Computed values

* Ag3CsF6 [P1]: r2SCAN shifted to the HSE06 gap refractive index at long wavelengths 2.25, electronic permittivity 5.08, refractive index at 589 nm 2.98, birefringence at long wavelengths 0.748, birefringence at 589 nm 1.621, onset of direct absorption at 1 per μm 2.21 eV
* AgAuCa2 [Amm2]: r²SCAN elastic constant (C11) 71.1 GPa, elastic constant (C12) 36.1 GPa, elastic constant (C13) 42.0 GPa, elastic constant (C22) 52.4 GPa, elastic constant (C23) 35.2 GPa, elastic constant (C33) 66.7 GPa
* C14H11N3O2S [P-1]: r2SCAN+rVV10 electrons per atom (filled shells, C 2p) 2.7, band centre from the valence band top (filled shells, C 2p) -5.20 eV, electrons per atom (filled shells, H 1s) 0.7, band centre from the valence band top (filled shells, H 1s) -5.95 eV, electrons per atom (filled shells, O 2p) 4.1, band centre from the valence band top (filled shells, O 2p) -5.28 eV
* Ag6P5Sr2 [I4/mmm]: r²SCAN electrons per atom (filled shells, Ag 4d) 9.8, band centre from the Fermi level (filled shells, Ag 4d) -5.09 eV, electrons per atom (filled shells, P 3p) 4.2, band centre from the Fermi level (filled shells, P 3p) -3.82 eV
* RhSbTe [P21/c]: r²SCAN states at the Fermi level 0.11 per eV per atom
* CrLiP2Se6 [C2]: r2SCAN+rVV10 shifted to the HSE06 gap refractive index at 589 nm (perpendicular to the ab plane) 2.71, refractive index at 589 nm (along a) 3.27, refractive index at 589 nm (along b) 3.28
* AlNpO3 [R-3c]: r2SCAN shifted to the HSE06 gap refractive index at 589 nm (across c) 2.21, refractive index at 589 nm (along c) 2.19
* Br2I2U [C2/c]: HSE06 computed band gap 2.0 eV
* MgTi2Pt4Zn [R-3m]: r²SCAN permittivity at 633 nm (ε1) -1.1, permittivity at 633 nm (ε2) 14
* Mn2S6TiTl2 [C2/m]: r²SCAN plasma frequency 1.77 eV, rms Fermi velocity 2.44 ×10⁵ m/s, resistivity times mean free path 41.8 ×10⁻¹⁶ Ω m², lowest plasma frequency 1.26 eV, highest plasma frequency 2.30 eV, resistivity times mean free path along best axis 27.5 ×10⁻¹⁶ Ω m²
* CsO18P6VZn [P1]: r2SCAN+U elastic constant (C45) 1.7 GPa, elastic constant (C46) -0.9 GPa, elastic constant (C56) 5.7 GPa
* CoSnZr [Pnma]: r²SCAN electrons per atom (filled shells, Sn 5p) 3.0, band centre from the Fermi level (filled shells, Sn 5p) -3.31 eV